Within learned potential, on a structure that it relaxed and DFT didn't, a (001) slab of Mn3ZnAl4 [#129] is found to have a Cl adsorption energy from a machine-learned potential (geometry optimized with that potential, not DFT) of -1.21 eV.